formula & space group & system & method & remark & E_f [eV atom⁻¹] & experiment \\
\hline
Ag4PbBi & F-43m & - & r2SCAN & - & 0.1 & - \\
LaTaN2O & Fmmm & started as C2/m & MACE-MPA-0 (machine-learned potential) & - & -2.0 & - \\
orthorhombic TaV₂WTe₈ & Imm2 & - & r2SCAN+rVV10 & doubtful: it includes the strain energy of another functional's geometry & -0.3 & - \\
orthorhombic PtCuPTe₂ & Cmc2₁ & - & PBEsol & - & -0.2 & - \\
Au3Cu3P2S8 & P1 & - & PBEsol+D3 & doubtful: it includes the strain energy of another functional's geometry & -0.2 & - \\
Cd2Ga2O5 & R3m & - & PBEsol & - & -1.4 & - \\
rhombohedral Ca₂AuO₂Cl & R3̄m & - & MS0 & - & -2.3 & - \\
tetragonal LaFe₄Al₈ & I4/mmm & spins ferromagnetic & OFR2 & doubtful: it includes the strain energy of another functional's geometry & -0.4 & - \\
rhombohedral FeCuSe₃ & R3̄ & - & HSE06 & doubtful: it includes the strain energy of another functional's geometry & 0.0 & - \\
hexagonal Mn₃N & P6̄m2 & - & LDA & doubtful: it includes the strain energy of another functional's geometry & -0.5 & Mn3N (phase not stated): formation enthalpy = -31.2 kcal/mol (298 K) \\
trigonal ZrMo₃Se₆Te₂ & P3m1 & - & rev-vdW-DF2 & - & -0.5 & - \\
monoclinic HfTi₂Si₃ & C2 & - & LDA & doubtful: it includes the strain energy of another functional's geometry & -0.8 & - \\
tetragonal ordered PbGe₀.₅Si₀.₅P₂ & I4̄ & - & SCAN+rVV10 & doubtful: it includes the strain energy of another functional's geometry & 0.1 & - \\
trigonal Zn₂Al₃ & P3̄m1 & - & HSE06 & - & 0.2 & - \\
Ni4SnSi3 & Cmm2 & - & HSE06 & - & -0.3 & - \\
CaGa2S4 & I4/m & - & PBEsol & - & -1.1 & - \\